1. F⁺ fragment ion production via e⁻ + SiF(NH3) → Si(NH3) + F⁺ + 2e⁻ in the gas phase: r2SCAN-D4//ωB97X-D3(BJ) (remark: not checked against measurements) thermochemical reaction threshold ΔE(0 K) 23.36 eV
2. the aqueous cleavage of the Si-N bond of SiH3-NHSiH3 (a cluster model of hydrogen-rich nitride or polysilazane) by HF, 3 further explicit waters, etchant at 1 mol/L, associative path: PBE0-D3(BJ)/SMD//B3LYP-D4 (remark: this method missed its lab check; the change with temperature is unreliable; ωB97M-V's Si-N barriers are far below those from measured etch rates) log10 of the reaction rate per bond in 1/s from the Eyring equation at 80 °C with 1 M etchant 2.8
3. breakdown of Al(CH2CHCH2)(C2H5)2 already adsorbed on Al/Co-terminated CoAl(110) into Al(C2H5)2* and CH2CHCH2*: r2SCAN+rVV10//rev-vdW-DF2 (remark: this method puts whole depositions too far uphill; a bond is so stretched that an adsorbate may be little more than its pieces; the slab's lower magnetic state isn't used) ΔE_r (each adsorbed species calculated separately) -0.31 eV
4. Co(tmeda)Cl2/SiH2I2 thermal ALD of CoSi2 on Si-terminated CoSi2(111), doses: 10 Pa for 2 s then 100 Pa for 10 s, with 5 s purges, tmeda: tetramethylethylenediamine: a mean-field microkinetic model on optB88-vdW//rev-vdW-DF2 (worse than guessing on published processes) (remark: this model missed its lab check; growth from the precursor alone may be false; the precursor already loosens a ligand as it lands; the model has no sink for the precursor's carbon, so any that stays limits growth; some by-products' volatility is assumed; saturation is unsure, as dense layers rebuild the surface; self-limited growth, off the film's composition) net Co GPC at 400 °C 1.5 atoms/nm², net Si GPC at 400 °C 0.084 atoms/nm²
5. clean (110) facet of Mo, reaction MoOCl4 → MoOCl3* + Cl* at a full inhibitor layer of bis(dimethylamino)dimethylsilane (bound by SiMe2(NMe2)2 → SiC6H17N2* + ½ H2; 2.0 per nm²), less one molecule per cell,, 1.54 nm² cell, gas at 10 Pa: transition-state theory on optB88-vdW//r2SCAN+rVV10 (remark: not checked against measurements; with estimated vibrations) decadic logarithm of the rate coefficient in s⁻¹ for reaction out of the adsorbed state at 400 °C 12.4
6. P-doped SiGe (F-43m, 7.3×10²⁰ cm⁻³, 3.12% of Si sites substituted), ordered alloy, periodic array of neutral dopants, at the undoped r2SCAN lattice, no spin-orbit coupling: HSE06 on r2SCAN geometries (remark: not checked against measurements) VBM shift upon doping, with host-core alignment -0.051 eV, valence-band-edge spectral weight after doping 99 %, fraction of the valence band edge state on phosphorus 1.4 %, shift of the conduction band minimum on doping, referenced to the host atomic cores -0.065 eV, spectral weight retained by the conduction band edge 96 %, projection of the CBM state onto P 4.5 %
7. Si(100)-p(2×2) (clean, buckled dimers), surface Si atom (bonded to 3 Si, and to O of the adsorbate; 0.4 Å below the adsorbate-free surface's top heavy atom) beside intact adsorbed Cr(CO)6, coverage 0.85 per nm²: r2SCAN+rVV10 Si-Si bond length (min) 2.35 Å, largest bonded Si–Si distance 2.40 Å, surface–adsorbate Si–O bond length 1.95 Å
8. Cu(hfac)2 adsorbed on Al-terminated θ-CuAl2(001) precovered with 2.7 CH3 per nm², 1.83 nm² cell, hfac: hexafluoroacetylacetonate: rev-vdW-DF2 (remark: the surface itself rearranges; it may split as it lands) shortest Cu_ads–Cu_surf distance 2.41 Å, shortest Cu–Al bond length between adsorbate and surface 2.59 Å, shortest O–Al bond length between adsorbate and surface 1.76 Å, shortest C–Al bond length between adsorbate and surface 2.10 Å, longest Cu–O bond in the adsorbed species 2.10 Å, longest O–C bond in the adsorbed species 1.49 Å
9. Ca/Ti co-substituted wurtzite GaN with cation-site fractions of 25% Ca and 25% Ti, stress-free, one quasi-random Ga24Ca12Ti12N48 cell: r2SCAN+rVV10 (remark: not checked against measurements) static dielectric constant in the c-plane, strain-clamped 12.12, ε_∥(0) for E ∥ c at fixed strain 14.19
10. the reaction RuF* + H* → Ru* + HF* on Ru(0001): harmonic transition-state theory on optB88-vdW//rev-vdW-DF2 (remark: the same calculation in rev-vdW-DF2 missed its lab check on barriers; the saddle is only one stage's, and another may be higher; DFT didn't follow the whole path) 200 °C forward rate constant per site at unit coverages, log10(k/s⁻¹) -2.9, 300 °C forward rate constant per site at unit coverages, log10(k/s⁻¹) 0.0, 400 °C forward rate constant per site at unit coverages, log10(k/s⁻¹) 2.1, 300 °C reverse rate constant per site at unit coverages, log10(k/s⁻¹) 12.3
11. amorphous Al2O3 with 7.2 OH per nm², Mo(CO)6 adsorbed on a full inhibitor layer of (dimethylamino)trimethylsilane (bound by SiMe3(NMe2) + H* → SiC3H9* + C2H7N; 2.7 per nm²), 1.11 nm² cell: rev-vdW-DF2//r2SCAN+rVV10 (remark: not checked against measurements; one patch of a glass that a learned potential made; the slab has a lower form) E_ads of the molecule (negative = bound) -0.53 eV
12. gaseous SbI2, name: antimony diiodide: PBE0-D3(BJ)//ωB97X-D3(BJ) (remark: not checked against measurements; a ground state's spin is unsure) adiabatic electron affinity (AEA) 2.14 eV
13. monoclinic Ga2O3, zinc replacing gallium (Zn_Ga), charge 0, spin 1/2, on the Ga site with 4 O at a mean 1.84 Å, about Cs symmetry, nucleus: O with 1 Zn at 2.02 Å and 2 Ga at 2.04 to 2.05 Å, with the most spin: DFT-HSE06 p-projected spin magnetization within the atom's PAW sphere 0.696 electrons
14. AlIr (space group #221), free-standing [110] NW (diameter 0.98 nm), 24 atoms per repeat, as Al12Ir12, 300 K, current along the wire, by projection on atomic spheres: DFT-r2SCAN fraction of the ballistic conductance carried by undercoordinated atoms 90.0 %
15. Nb vacancy on Al-terminated D022 Al3Nb(110), ideal cut, lowest-energy termination: DFT-r2SCAN (remark: not checked against measurements; a lower path may exist; may include the magnetism of the slab's underside; uses lower magnetic states in which it wasn't relaxed; an unusually large prefactor, for which the harmonic approximation is untested) Vineyard frequency prefactor, [-110] crossing hop 2300 THz
16. diamond-cubic Ge (space group #227), manganese at a substitutional site (Mn_Ge), in its lowest form at each charge: DD-r2SCAN algebraically smallest eigenvalue of P_ij, the elastic dipole tensor, in the -1 charge state with E_F at the valence-band edge (positive if the crystal expands) -2.0 eV, intermediate principal double-force moment of the defect (elastic dipole, positive = expansive), charge -1, Fermi level at the top of the valence band 4.2 eV, highest principal component of the elastic dipole tensor, P_max (charge state -1, Fermi level at the valence band maximum, positive for expansion of the host) 4.2 eV
17. cadmium-doped wurtzite ZnO (25% of cation sites), (0001) film at +1% biaxial strain, one quasi-random Zn36Cd12O48 cell: DFT-r2SCAN (remark: not checked against measurements) longitudinal wave velocity along the c axis at constant electric displacement 5.62 km s⁻¹
18. monoclinic HfO2 (space group P21/c), Zr on Hf's site next to interstitial H, net spin 0 μB at charge +1 and 1 μB at charge 0: HISS (remark: one charge is never the lowest (negative U); such barriers missed their lab check, and real ones can be far lower) electron capture barrier E_b (classical, CCD, initial charge state q = +1) 0.00 eV, Marcus-theory energy barrier to electron capture, initial charge +1 0.01 eV
19. chlorine atom adsorbed on the clean (100) facet of TiN, coverage 0.86 per nm²: vdW-DF2 (remark: the same calculation in r2SCAN+rVV10 missed its lab check) adsorption energy E_ads (negative = exothermic) -3.82 eV, adsorption energy per half Cl2 molecule consumed, free Cl2 as reference -2.68 eV
20. beta-Si3N4, tantalum replacing silicon (Ta_Si): DFT-r2SCAN (remark: this charge state isn't settled) Bader charge of the Ta atom in charge state +1 2.61 e, Bader charge of the Ta atom in charge state 0 2.28 e, Bader charge of the Ta atom in charge state -1 1.98 e, Bader charge of the Ta atom in charge state -4 1.80 e
21. vacuum-separated ZrO2 (111) slab containing 3 cation layers and constructed from the monoclinic structure (space group P21/c), bare: r2SCAN+rVV10 (remark: not checked against measurements; the k-mesh can miss a band edge) E_vac − E_VBM averaged over both surfaces 7.06 eV, mean electron affinity of the two faces 2.85 eV, computed energy band gap (counting any surface states) 4.20 eV
22. wurtzite AlN (space group #186), lithium replacing aluminum (Li_Al), in its lowest form at each charge: DD-r2SCAN (remark: not checked against measurements) relaxation volume of the defect with charge -1, electron chemical potential at the VBM 3.7 Å3, relaxation volume at charge -1, Fermi level at the bottom of the conduction band -3.3 Å3, slope of defect formation energy vs. (001) biaxial tensile strain, charge state -1, Fermi level at VBM -239 meV/%, rate of change of formation energy with axial tensile strain, stress applied along [100] only, charge -1, electron chemical potential at the valence band maximum -85 meV/%
23. gas-phase electron-impact dissociative ionization e + CHF2Br → CHFBr⁺ + F + 2e: CCSD(T)//ωB97X-D3(BJ) thermochemical reaction threshold ΔE(0 K) 13.32 eV
24. Co (space group P63/mmc), randomly placed interstitial H atoms, 12.0 per 100 lattice sites, begun with parallel moments: r2SCAN on PBEsol geometries (remark: this functional tends to overestimate metals' moments) site-averaged absolute magnetic moment 1.56 Bohr magnetons, largest absolute magnetic moment on any atom 1.85 Bohr magnetons